Simulation summary

Crystal	Symmetry	Method	E_surf [J/m^2]
tetragonal Al2Fe5Mn(111)	P-4m2	r²SCAN	1.91